Computed values

At the optB86b-vdW on r²SCAN geometries level, dissolved Ge in Ni3Si (Pm-3m) (rich limits set by the pure elements or spontaneous vacancies, ignoring other compounds) (remark: the same calculation in r2SCAN missed its lab check; this route is in doubt) shows an equilibrium activation energy of diffusion by Ni vacancies, from its most stable site (Ni-rich) of 4.02 eV and an equilibrium activation energy of diffusion by Ni vacancies, from its most stable site (Si-rich) of 1.64 eV.